{"compound": "La₂TeSeCl₂", "space_group": "Pmm2, No. 25", "method": "HSE06+D3(BJ)", "remark": "doubtful: the cell and its end members may not have kept one structure", "energy of mixing from LaSeCl and LaTeCl in the Pmmn structure [meV/atom]": 42.84}
{"compound": "La₄Te₃SeCl₄", "space_group": "Fmm2, No. 42", "method": "SevenNet-0+D3(BJ) (machine-learned potential)", "remark": "doubtful: the cell and its end members may not have kept one structure", "energy of mixing from LaSeCl and LaTeCl in the Pmmn structure [meV/atom]": 15.07}